compound	space group	theory	remark	ΔH_mix relative to Na2ScSbSe4 (P2/m) and Na2ScSbS4 (P2/m) [meV per atom]
Na2SSbScSe3	Pm	HSE06	doubtful: it includes the strain energy of another functional's geometry	3.176
Na2S2SbScSe2	P2/m	WC	-	14.78